Calculated properties

We ran ωB97X-D3(BJ) on gaseous H2 and found that its net dipole moment is 0.00 D.

We ran r2SCAN meta-GGA on Ru at the Nb position (RuNb) in niobium trialuminide (Al3Nb) (I4/mmm) (tetragonal D0_22-ordered, space group I4/mmm (No. 139)) (remark: not checked against measurements) and found that its relative formation energy of Ru (most stable site = 0) under extreme Al-rich conditions, at which a native defect forms at no energy cost is 0.00 eV, its relative formation energy of Ru (most stable site = 0) under extreme Nb-rich conditions, at which a native defect forms at no energy cost is 0.68 eV and its ΔEf relative to the most stable Ru site (midpoint chemical potentials) is 0.00 eV.

We ran r2SCAN-D4//ωB97X-D3(BJ) on the gas-phase DEA reaction SeH(CF3) + e⁻ → Se(CF3) + H⁻ (remark: not checked against measurements) and found that its thermochemical reaction threshold ΔE(0 K) is 2.58 eV.

We ran DFT (PBEsol) on Nb on Al's site in CuAl2 (I4/mcm) (remark: not checked against measurements) and found that its relative formation energy of Nb (most stable site = 0) under extreme Cu-rich conditions, at which a native defect forms at no energy cost is 0.00 eV, its relative formation energy of Nb (most stable site = 0) under extreme Al-rich conditions, at which a native defect forms at no energy cost is 0.00 eV and its ΔEf relative to the most stable Nb site (midpoint chemical potentials) is 0.00 eV.

When CrO2Cl⁻(g) → CrO2⁻(g) + Cl(g) is calculated with ωB97M-V//ωB97X-D3(BJ) (remark: not checked against measurements; the double hybrid and the other functionals disagree), the 0 K dissociation energy is 4.60 eV.

We ran r2SCAN-D4//ωB97X-D3(BJ) on gaseous Cr(CO)2 (name: dicarbonylchromium) (remark: not checked against measurements; lacks the spin-orbit correction) and found that its vertical electron affinity EA_v is 0.88 eV.

We ran RPBE//r2SCAN+rVV10 on the removal of one surface atom as Cu(g) on initially bare Cu(100), after adsorbing 23.7 O per nm² (1.01 nm² cell) (remark: not checked against measurements; a rebuilt layer, which a real surface needn't reach; an upper bound; its electronic state is in doubt; r2SCAN+rVV10's magnetism here may be an artefact) and found that its E_removal (easiest site found, any ligands from the surface) is 3.16 eV.

When a surface Hf atom (bonded to 6 O, and to Cl of the adsorbate; 1.2 Å below the adsorbate-free surface's top heavy atom; one of 2 alike) beside reacted BCl3 (split into BCl2 (on Hf and O) and Cl (on Hf)) on bare (001) surface of monoclinic HfO2 (surface concentration Γ = 0.95 nm⁻²) is calculated with PBEsol ΔSCF on r2SCAN+rVV10 geometries (remark: its lab check passed, but had no case like this; the surface is metastable, as it has a lower form; its calibration, in a metal, may not carry over; other products may be lower; less sure for a transition metal in a compound), the Hf 4f7/2 binding energy (referenced to the vacuum level of the adsorbate-free surface, calibrated to one measured line) is 21.85 eV.

We ran RPBE at r2SCAN's lattice on O at the C position adjacent to H at an interstitial site (O_{C}–H_{i}) in 4H-carborundum (4H polytype, charge +1, C1 symmetry, local vibrational mode: the 3rd highest of 4, a bend or wag of H across its bonds to Si and Si) (remark: the structure may be metastable in r2SCAN; may lie within the host's longitudinal optical band) and found that its harmonic vibrational frequency is 1004 1/cm.

We ran RPBE on pseudomorphic Au on Ti(0001) (remark: the same calculation in r2SCAN+rVV10 missed its lab check on wetting; the slab's magnetism may be an artefact) and found that its ΔE per atom for adding monolayer 1 from unstrained bulk metal (< 0 for wetting) is -0.94 eV, its formation energy per atom of monolayer 2 relative to the unstrained bulk metal is -0.09 eV, its formation energy per atom of monolayer 3 relative to the unstrained bulk metal is 0.07 eV, its change in surface free energy from the first ML at 0 K, with the metal chemical potential set to the bulk metal is -1.98 J m-2, its first-layer binding energy per atom with respect to isolated gas-phase atoms (positive if bound) is 3.40 eV and its energy cost per atom of placing the first monolayer in the second layer, with the substrate's top layer above it is 0.73 eV.

We ran r2SCAN+rVV10//rev-vdW-DF2 on Al(C2H5) adsorbed on Al/Sc-terminated Al3Sc(111) precovered with 13.8 Al per nm² (1.16 nm² cell) (remark: the same calculation in rev-vdW-DF2 missed its lab check on clean surfaces) and found that its formation energy referenced to solid Al and gas-phase CH4 and H2 is 1.24 eV and its change in E_ads with respect to the pristine surface (positive = less strongly bound) is 0.39 eV.

When a Zn atom (bonded to 4 O at 1.92 to 1.99 Å) in amorphous In-Ga-Zn oxide (In:Ga:Zn = 1:3:2) (defect-free, quenched sample 7) is calculated with r2SCAN with semicore states (remark: such values missed their lab check; a learned potential made the glass), the ⁶⁷Zn NMR quadrupolar coupling parameter C_Q is 9.8 MHz.